Computed values

## HfO2 (T phase, P42/nmc symmetry), on a (011) polar-phase template at 0% epitaxial strain, each phase in its own minimum-energy orientation
r²SCAN+rVV10 results
effective coordination number of Hf: 6.4
mean bond length of Hf: 2.134 Å
effective coordination number of O: 3.2
mean bond length of O: 2.134 Å

## Pbca-Hf0.5Zr0.5O2 (antipolar orthorhombic polymorph), εxx = εyy = -2% referred to the polar phase's (111) plane, this phase's own lowest-energy orientation, one SQS realization, Hf16Zr16O64
r²SCAN+rVV10 results
effective coordination number of Hf: 6.8
mean bond length of Hf: 2.122 Å
effective coordination number of Zr: 6.8
mean bond length of Zr: 2.134 Å
effective coordination number of O: 3.4
mean bond length of O: 2.126 Å